Calculations on AlZn2Mn3 [P-3m1] (species: Rh) with DFT-r2SCAN yield an energy given off on taking up solid Rh of 1.7 eV per Rh atom and a mass that the first step takes up as Rh of 21.3 %.